According to transition-state theory with Eckart tunneling on PBE0-D3(BJ)//ωB97X-D3(BJ), the gas-phase conversion of Si(CH3)4 to Si(CH3)3(OCH2CH3) via protonolysis by CH3CH2OH with release of CH4 (remark: the same calculation in ωB97M-V missed its lab check on rates) has a log₁₀[k∞(100 °C)/(cm³ molec⁻¹ s⁻¹)] of -39.7, a log₁₀[k∞(200 °C)/(cm³ molec⁻¹ s⁻¹)] of -34.4, a log₁₀[k∞(300 °C)/(cm³ molec⁻¹ s⁻¹)] of -30.9 and a log₁₀[k∞(400 °C)/(cm³ molec⁻¹ s⁻¹)] of -28.4.
According to transition-state theory with Eckart tunneling on CCSD(T)//ωB97X-D3(BJ), the abstraction SnCl2(g) + SiCl3(g) → SnCl(g) + SiCl4(g) (remark: this method's rates of abstraction were about tenfold off measurements; overstated, as the saddle lies below the reactants; its basis overbinds saddles with such heavy atoms, so the barrier is probably too low) has a log₁₀[k∞(100 °C)/(cm³ molec⁻¹ s⁻¹)] of -12.1, a log₁₀[k∞(200 °C)/(cm³ molec⁻¹ s⁻¹)] of -12.7, a log₁₀[k∞(300 °C)/(cm³ molec⁻¹ s⁻¹)] of -13.2 and a log₁₀[k∞(400 °C)/(cm³ molec⁻¹ s⁻¹)] of -13.4.
At the transition-state theory with Eckart tunneling on ωB97M-V//ωB97X-D3(BJ) level, the gas-phase conversion of WHF5 to WH2F4 via protonolysis by H2 with release of HF (remark: this method missed its lab check on rates) shows a log₁₀[k∞(100 °C)/(cm³ molec⁻¹ s⁻¹)] of -27.8, a log₁₀[k∞(200 °C)/(cm³ molec⁻¹ s⁻¹)] of -24.6, a log₁₀[k∞(300 °C)/(cm³ molec⁻¹ s⁻¹)] of -22.5 and a log₁₀[k∞(400 °C)/(cm³ molec⁻¹ s⁻¹)] of -20.9.
According to transition-state theory with Eckart tunneling on PBE0-D3(BJ)//ωB97X-D3(BJ), the gas-phase conversion of MoCl2F4 to MoCl3F3 via protonolysis by HCl with release of HF (remark: the same calculation in ωB97M-V missed its lab check on rates) has a log₁₀[k∞(100 °C)/(cm³ molec⁻¹ s⁻¹)] of -25.2, a log₁₀[k∞(200 °C)/(cm³ molec⁻¹ s⁻¹)] of -22.8, a log₁₀[k∞(300 °C)/(cm³ molec⁻¹ s⁻¹)] of -21.1 and a log₁₀[k∞(400 °C)/(cm³ molec⁻¹ s⁻¹)] of -19.9.